1. 2H-AlN, Al on the N site (Al_N), charge -1, spin 1/2, about Cs symmetry, nucleus: Al with 3 N at 1.89 to 1.90 Å and 1 Al at 2.25 Å, 2.25 Å from the atom with the most spin: DD-PBE0 on HSE06 geometries (remark: the isotropic part lacks core polarization) ²⁷Al isotropic hyperfine coupling constant -25.7 MHz, b(²⁷Al) = (A∥ − A_iso)/2 -1.04 MHz
2. theta-Al2O3, O vacancy (V_O), charge -1, spin 1/2, on the O site with 3 Al at a mean 1.79 Å, about Cs symmetry, nucleus: Al with 5 O at 1.89 to 2.07 Å, with the most spin: HSE06 (remark: the isotropic part lacks core polarization) ²⁷Al isotropic hyperfine coupling constant 790 MHz, b(²⁷Al) = (A∥ − A_iso)/2 21.2 MHz
3. HfO4Zr (Pc, monoclinic), vacancy–Al complex (V_O–Al_Hf), polar orthorhombic phase, Hf and Zr in alternate (001) planes, charge 0, spin 1/2, on the O site with 2 Hf and 2 Zr at a mean 2.19 Å, about C1 symmetry, nucleus: Al with 6 O at 1.90 to 2.14 Å, part of the defect, 3.79 Å from the atom with the most spin: HSE06 (remark: the isotropic part lacks core polarization) ²⁷Al isotropic hyperfine coupling constant 0.08 MHz, b(²⁷Al) = (A∥ − A_iso)/2 0.37 MHz